Compound, Space group, Functional, Modulus of rigidity (G) [GPa], Young's modulus [GPa]
triclinic Co₁₂Sr₁₈O₃₅, "P1, no. 1", DFT (r2SCAN), 39, 104
tetragonal GaMnGe, "P4/nmm, no. 129", DFT (r2SCAN), 43, 108
II-Nb₂Ni₄O₉, -, DFT (r2SCAN), 75, 199
tetragonal InKSe₂, "I4/mcm, no. 140", r²SCAN+rVV10, 17, 42
Ti2PbC, P63/mmc, r²SCAN+rVV10, 85, 211
orthorhombic ScCuBaSe₃, "Cmcm, no. 63", r²SCAN+rVV10, 34, 86
rhombohedral RhNi₃Ca₂, "R-3m, no. 166", DFT (PBEsol), 54, 140
orthorhombic PbRh₅Sb₃, "Cmcm, no. 63", DFT (r2SCAN), 32, 88
monoclinic ReBaN₃, "C2/c, no. 15", DFT (r2SCAN), 24, 63
monoclinic Mg₂Li₃SbO₆, "C2/m, no. 12", r²SCAN+rVV10, 76, 187
tetragonal TiTbSi, "P4/nmm, no. 129", DFT (PBEsol), 41, 107
ScRh3B, Pm-3m, DFT (r2SCAN), 104, 269